First-principles data

When the breaking of the Si-O bond in a cluster model of SiO2, SiF3-OSi(OH)F2, by HF with H3O⁺ participation in the aqueous phase (3 further explicit waters, etchant at 1 mol/L, its parts already together, associative path) is calculated with LC-ωPBE-D3(BJ)/SMD//B3LYP-D4 (remark: this method missed its lab check), the Gibbs energy of the product complex relative to the separated reactants (25 °C) is 36.7 kJ/mol.
We ran PBE0-D3(BJ)//ωB97X-D3(BJ) on gaseous Ru(NMe2) (name: (dimethylamido)ruthenium) (remark: not checked against measurements; a ground state's spin is unsure) and found that its adiabatic ionization energy is 6.66 eV.
We ran r2SCAN on the Σ73 (11 -3 4)[11-2] symmetric tilt grain boundary in bcc Mo and found that its radius of the largest interstitial hole, to the nearest nucleus is 2.23 Å.
When an O atom (bonded to 1 In and 3 Zn; 3.36 Å from the defect) at interstitial H (charge +1; as a hydroxyl; nearest metals Zn at 2.3 Å, Zn at 2.4 Å, Zn at 2.8 Å, In at 2.9 Å and Zn at 2.9 Å) in amorphous In-Ga-Zn-O (In:Ga:Zn = 4:2:3) is calculated with r2SCAN (remark: such values missed their lab check; a learned potential made the glass), the quadrupole coupling C_Q of ¹⁷O is -3.14 MHz and the field-gradient asymmetry η is 0.39.